Computed values

We ran DFT-HSE06 on Er at a substitutional site (Er_Si) in diamond cubic silicon in Fd-3m, cubic (charge -1, Er relaxed off the site) (remark: from a small supercell, whose images affect the defect strongly; rough, as an atom is too loosely held to be harmonic) and found that its on-site force constant of Er along the softest direction is 5.2 eV/Å², its intermediate principal on-site spring constant k_mid of erbium is 5.2 eV/Å² and its Er self-force constant along the stiffest principal axis is 11.6 eV/Å².
We ran DFT-PBEsol on an Er substitutional on Si (Er_Si) in β-silicon nitride in P6_3/m, hexagonal (charge -1) (remark: its small supercell probably lowers the symmetry) and found that its on-site force constant of Er along the softest direction is 21.0 eV/Å², its intermediate principal on-site spring constant k_mid of erbium is 26.5 eV/Å² and its Er self-force constant along the stiffest principal axis is 32.6 eV/Å².
We ran DFT-r2SCAN on an Er substitutional on Ga (Er_Ga) in zincblende gallium arsenide in F-43m, cubic (neutral) and found that its onsite force constant Φii of the erbium atom along any direction is 10.9 eV/Å².
When In-site Er in InAs (indium(III) arsenide) (charge state q = 0) is calculated with DFT-HSE06, the onsite force constant Φii of the erbium atom along any direction is 9.4 eV/Å².